- the gas-phase ion-pair formation e⁻ + MnEt(CO)4 → MnEt(CO)3⁻ + CO⁺ + e⁻: B2GP-PLYP-D3(BJ)//ωB97X-D3(BJ) (remark: not checked against measurements; the double hybrid and the other functionals disagree; spin-contaminated) thermodynamic threshold (T = 0 K) 15.18 eV
- sapphire (Al2O3), W_Al defect, net spin moment: 0 μB for charge -3, 1 μB for charge -4: r2SCAN meta-GGA (remark: one charge is never the lowest (negative U); a lower electronic state was found; an unsure charge correction; a lower state was found; from an extrapolated curve; such values missed their lab check) lattice relaxation energy in charge state -4, starting from the relaxed structure of charge state -3 3.05 eV
- clean (110) surface of tantalum, O atom (bonded to 3 Ta of the surface) of reacted OH (split into O (on Ta) and H (on Ta)), coverage = 0.81/nm2: PBEsol ΔSCF on r²SCAN+rVV10 geometries (remark: not checked against measurements; other products may be lower) EB(O 1s) + Φ(adsorbate-free surface) − EB(O 1s of O bonded to 2 H in gas-phase H2O) -4.28 eV
- interstitial H in a non-crystalline In-W-Zn mixed oxide (In:W:Zn = 3:1:2 by moles of metal), q = +1, hydroxyl, r(O–Zn) = 1.97 Å, r(O–In) = 2.11 Å, r(H···O) = 2.01 Å for the next-nearest O: r2SCAN meta-GGA (remark: a learned potential made the glass; this method's wavenumbers just missed their lab check) ω(O-H), harmonic stretch 3633 cm^-1, bond length d(O-H) 0.970 angstrom, Bader atomic charge of H 0.60 e
- clean GaSb(110), reaction GaCl(g) → GaCl* (adsorption of a growth species), 1.58 nm² cell: rev-vdW-DF2//r²SCAN+rVV10 (remark: not checked against measurements) adsorption energy (negative values indicate binding) -1.11 eV
- inward diffusion of F at the Mo(100) surface, 1.3 F atoms/nm², from its most stable site on the surface to that up to 2.15 Å deep: r²SCAN+rVV10 on rescaled rev-vdW-DF2 geometries (remark: not checked against measurements) overall electronic energy barrier (w/o ZPVE) 5.75 eV
- Cl-terminated Si0.5Ge0.5(100)-(2×1) (one Cl per dimer atom), recoil ejection of GeCl from the surface, kick 50° from the outward normal at a random open azimuth to the group GeCl as a whole, which has 2 Ge-Ge and 1 Ge-Si bonds to the surface and whose Ge lies 2.05 Å below the highest atom, 1.22 nm² cell at 0 K: r2SCAN meta-GGA (remark: not checked against measurements) frozen-geometry removal energy E_rem of neutral GeCl 5.07 eV
- wurtzite AlN:Ca (12.5% of cation sites) with compensating N vacancies (4.17% of N sites), 0 GPa, Al42Ca6N46 quasirandom supercell, single configuration: HSE06 on r²SCAN+rVV10 geometries (remark: this method missed its lab check) calculated band-gap energy (counting any defect levels) 1.64 eV
- HfO2(001) (monoclinic, clean surface), surface Hf atom (bonded to 5 O, and to O of the adsorbate; 1.1 Å below the adsorbate-free surface's top heavy atom; one of 2 alike) beside intact adsorbed RuO4, coverage = 0.95/nm2: r²SCAN+rVV10 (remark: the surface is metastable, as it has a lower form; a bond of the surface opens) minimum Hf–O bond length 1.95 angstrom, maximum bond distance r_max(Hf–O) 2.31 angstrom, r(Hf_surf–O_ads) 2.20 angstrom
- TiSi (space group Pnma, #62), Sn_Si defect: optB86b-vdW on r²SCAN geometries (remark: not checked against measurements) Sn impurity formation energy, referenced to bulk Sn and bulk Si 1.91 eV
- self-trapped holes (a peroxide at charge +2) in amorphous InGaZnO4 (cooled at 270 K/ps), within a few Å of an O site at the valence band maximum, originally coordinated to three Zn (1.94, 1.99, 2.00 Å) and one In (2.22 Å): HSE06 hybrid DFT (remark: a learned potential made the glass; not checked against measurements, and a related check on crystals missed; a single hole may be bound too weakly; one site in one model; includes a lasting rearrangement of the glass) U_eff -0.57 eV
- GaAl7N8 (space group Cm), Ir on Al's site, an ordered alloy, on the 4b site with 4 N neighbours at a mean 1.89 Å: r2SCAN meta-GGA (remark: the spin is unsure) number of unpaired electrons per defect of charge +2 0.0, number of unpaired electrons per defect of charge +1 1, number of unpaired electrons per defect of charge 0 2, number of unpaired electrons per defect of charge -1 3, number of unpaired electrons per defect of charge -3 1, local magnetic moment on the Ir atom in charge state +1, within its PAW sphere 0.55 μB